- GaAs (F-43m) with Zr on 6.25% of the Ga sites (1.4×10²¹ cm⁻³), periodic array of neutral dopants, at the undoped r2SCAN lattice, no spin-orbit coupling: HSE06 on r²SCAN geometries (remark: not checked against measurements) theoretical first moment of the majority-spin Zr d-derived in-gap band, measured from the VBM 1.54 eV, theoretical bottom of the majority-spin Zr d level in the gap, above the valence band edge 1.41 eV, theoretical upper band edge of the in-gap Zr d level (majority spin) above the VB edge 1.70 eV, majority-spin in-gap Zr d level occupation 49 %, share on Zr of the majority-spin Zr d level in the gap 67 %